Within r²SCAN+SOC, HfTi3V2Ta4C10 (Pm) (remark: doubtful: it includes the strain energy of another functional's geometry) is found to have an energy relative to the composition-weighted average of Ti2VTa2C5 and Hf2VTa2C5 in their R3m forms of 6.998 meV/atom.